DFT (r2SCAN) run on La₂Pt₅Si (space group Imm2, No. 44) finished: interband ε2 (0.5 eV) = 31, interband ε2 (0.75 eV) = 35, interband ε2 (1 eV) = 35, interband ε2 (1.25 eV) = 36, interband ε2 (1.5 eV) = 26, interband ε2 (2 eV) = 17